Calculated properties

According to r2SCAN+rVV10 with HSE06 band edges, trigonal ZrS2(0001) with a trigonal Pr2O2S(0001) overlayer (remark: 4f levels left out) has a VBO (Pr2O2S relative to ZrS2) of 0.943 eV and a CBO (Pr2O2S relative to ZrS2) of 3.15 eV. At the r2SCAN+rVV10 level, cubic BaF2(110) on orthorhombic YF3(010) shows a W_sep of 0.531 J m-2, a shortest distance across the interface of 2.23 Å and an interface dipole Δ of -2.58 eV. At the r2SCAN+rVV10 level, hexagonal InN(10-10) on γ-Bi2MoO6(110) shows a W_sep of 1.37 J m-2, a shortest distance across the interface of 2.17 Å and an interface dipole Δ of -0.0338 eV. At the a dielectric-dependent hybrid with spin–orbit coupling level, LaAl0.75Sc0.25O3/AgSbO3 on LaAl0.75Sc0.25O3(001) shows a VBO (LaAl0.75Sc0.25O3 relative to AgSbO3) of -0.696 eV, a computed energy gap of LaAl0.75Sc0.25O3 of 5.93 eV and a computed energy gap of AgSbO3 of 1.11 eV.